Crystal & Space group & Method & Optical birefringence & Index of refraction (n) \\
\hline
BaY$_{2}$ZnO$_{5}$ & I4/mcm, #140 & r²SCAN, of the electrons alone, at long wavelengths & 0.005 & 2.072 \\
CaPbO$_{3}$ & Pnma, #62 & r²SCAN, of the electrons alone, at long wavelengths & 0.045 & 2.328 \\